{"formula": "H-covered AlN(000-1)", "case": "neutral B atom on Al's site, H on three top atoms in four, 1.00 nm² cell", "xc": "rev-vdW-DF2//r2SCAN+rVV10", "remark": "r2SCAN+rVV10 missed its lab check", "segregation energy from the sixth atomic layer to the second atomic layer (negative if favourable) [eV]": -0.86, "segregation energy from the sixth atomic layer to the fourth atomic layer (negative if favourable) [eV]": -0.06}